| formula | symmetry | case | method | longitudinal elastic modulus (AMSET input) [GPa] |
|---|---|---|---|---|
| In4S3 | C2/m | temperature: 600, bands: hse06, carriers: holes, doping: 19 | strained cells' stresses (r²SCAN) | 43 |
| NaMoO2 | P-1 | temperature: 900, bands: hse06, carriers: electrons, doping: 19 | strained cells' stresses (r²SCAN) | 301 |
| Cu2ZnSiSe2S2 | C2 | - | strained cells' stresses (r²SCAN) | 126 |
| alpha-SnS | - | temperature: 300, bands: hse06, carriers: holes, doping: 19 | strained cells' stresses (r²SCAN+rVV10) | 62 |
| Rb2Na2Sn2Sb2BrCl | R3m | - | strained cells' stresses (r²SCAN+rVV10) | 42 |
| Ru2ZnIn4Sn | P4_2/m | temperature: 600, bands: hse06, carriers: holes, doping: 19 | strained cells' stresses (r²SCAN) | 171 |
| TlAu2InTe4 | I222 | temperature: 600, bands: hse06, carriers: holes, doping: 19 | strained cells' stresses (r²SCAN) | 28 |
| AgCu2Sc3Se6 | C2/m | - | strained cells' stresses (r²SCAN) | 100 |
| stannite Cu2HgSiTe4 | I-42m | temperature: 300, bands: hse06, carriers: holes, doping: 19 | strained cells' stresses (r²SCAN+rVV10) | 89 |
| SrZn2Sb2 | Pnma | temperature: 300, bands: hse06, carriers: holes, doping: 19 | strained cells' stresses (r²SCAN+rVV10) | 76 |
| Ag2ZnSiTe4 | I-42m | temperature: 600, bands: hse06, carriers: electrons, doping: 19 | strained cells' stresses (r²SCAN+rVV10) | 71 |
| PbS2 | P2 | temperature: 300, bands: hse06, carriers: holes, doping: 19 | strained cells' stresses (r²SCAN+rVV10) | 56 |